Computed values

1. a Si vacancy near the interface of SiO2 on the polar faces of 4H-SiC, 0.7 Å into the 4H-SiC from interface 1, the Si face, (0001), of 4H-SiC against SiO2: HISS (remark: one site in one model; a metastable level in HSE06; the defect moves or rebonds away from this site; includes a wider rearrangement of the stack; its rebonding leaves an atom further out short of a bond; a broken-symmetry spin state; the same calculation in HSE06 missed its lab check) thermodynamic charge-state transition energy (0/-1) measured from the valence band top of 4H-SiC 2.48 eV
2. interstitial O near the interface of Al2O3 on 4H-SiC(0001), 0.4 Å into the amorphous Al2O3 from interface 2, the C face, (000-1), of 4H-SiC against Al2O3, bonded to 1 Al + 1 C at charge +1, bonded to 1 Al + 1 C at charge 0: TASK (remark: one site in one model; one charge is only metastable; the same calculation in HSE06 missed its lab check) thermodynamic charge-state transition energy (+1/0) measured from the valence band top of 4H-SiC -0.07 eV